First-principles data

r²SCAN+rVV10 predicts that an O atom (bonded to C, and to Si of the surface; O-C 1.34 Å, O-surface Si 1.65 Å) of intact adsorbed dicobalt hexacarbonyl tert-butylacetylene on β-Si₃N₄ (0001) surface without adsorbates (θ = 0.67 nm⁻²) (remark: the surface is metastable, as it has a lower form; partly dissociated, with a bond stretched by over 18%; at best metastable, as a reacted form is lower; a bond of the surface opens) has a height above the adsorbate-free surface's top heavy atom of 0.9 Å.